At the rev-vdW-DF2 level, an ordered monolayer of the phosphonic acid C7H9O3P (R-PO(OH)2 → RPO3H* + H*, R = benzyl, H* on a surface anion) on uncoated AlN(10-10) substrate (areal density 3.24 nm⁻², 1-molecule supercell) (remark: not checked against measurements; protons moved, so the layer isn't quite the equation's product) shows a reaction energy per molecule relative to the uncoated surface and gas-phase molecules (negative = favorable) of -6.91 eV and a grafting energy per unit area from the vapour onto the ungrafted surface (negative = favourable) of -22.4 eV/nm².